According to LDA, InGa3Te10 (Cm) has a mh* (harmonic average over directions) of 0.821 m_e.

At the optB88-vdW level, trigonal I2 S1 Sr2 (P-3m1, No. 164) (remark: without LO-TO splitting) shows a highest optical phonon frequency at Γ of 225 cm⁻¹.

According to PBEsol, TaGe2 (I4/mcm) has a density of states within about 0.4 eV of the Fermi energy of 0.585 states/eV per atom, an orientationally averaged unscreened plasma frequency of 5.059 eV, a free-carrier plasma energy in the ab plane of 4.783 eV, an intraband plasma energy for polarisation parallel to the c axis of 5.570 eV, a bulk resistivity × MFP, directional mean of 10.94 10⁻¹⁶ Ω m² and a basal-plane ρλ of 11.59 10⁻¹⁶ Ω m².

At the r²SCAN+D3(BJ) level, monoclinic Cd1 Cu2 Se2 Si1 Te2 (C2, No. 5) shows a computed band gap of 0.7 eV.

According to rVV10, trigonal Hf2 S1 Se5 Zr1 (P3m1, No. 156) (-0.5% [11-20] uniaxial strain) has a volume per atom of 25 A^3/atom.

At the r2SCAN level, trigonal ordered Rb0.5K0.5ZnP (P-3m1, No. 164) shows a computed smallest direct gap of 1.209 eV.

At the vdW-DF2 level, monoclinic ordered Mo0.5W0.5Se1.75S0.25 (Cm, No. 8) shows a volume per atom of 23 A^3/atom.

At the PET-OMAD-S (machine-learned potential) level, orthorhombic Si2 Sr1 (Pnma, No. 62) shows a Hill shear modulus of 22.20 GPa, a Young's modulus (Voigt–Reuss–Hill average) of 55.57 GPa, a highest zone-center phonon frequency of the computed cell of 485.7 cm⁻¹, a Poisson's ratio (Voigt–Reuss–Hill average) of 0.252, a polycrystalline longitudinal sound velocity of 4.534 km s⁻¹ and a polycrystalline transverse sound velocity of 2.612 km s⁻¹.

At the revTPSS level, tetragonal Ca1 Mg3 Sr2 (P4/mmm, No. 123) shows a volume per atom of 34 A^3/atom.

According to r2SCAN, MgInAlSe4 (I-4) (+0.5% biaxial strain in the (110) plane) has a total (electronic + ionic) dielectric constant of 8.

At the r2SCAN level, tetragonal Mg2 Pb1 Sb4 Si1 (I-4, No. 82) shows a lowest optical phonon frequency at Γ (imaginary shown as negative) of 42.66 cm⁻¹.

According to PBEsol, rhombohedral As2 B3 In2 P3 (R3m, No. 160) has a density of states within about 0.2 eV of the Fermi energy of 0.270 states/eV per atom.